{"compound": "InGaZnO4 quenched into the amorphous state at 270 K ps⁻¹", "system": "O atom (bonded to 1 Ga and 3 Zn; 3.84 Å from the defect) at interstitial H (charge -1; as H on metal; nearest metals In at 1.8 Å, Zn at 2.0 Å, Zn at 2.5 Å, Ga at 3.2 Å and Zn at 3.2 Å)", "method": "HSE06 on r2SCAN geometries", "remark": "such values missed their lab check; a learned potential made the glass; usually not the lowest form at this charge; includes a lasting rearrangement of the glass", "nuclear quadrupole coupling constant C_Q of ¹⁷O [MHz]": 2.46}